- gaseous AsCl2(OiPr)⁻, doublet, anion of: dichloro(isopropoxy)arsine: ωB97X-D3(BJ) Hirshfeld spin population on the isopropoxide ligand 0.09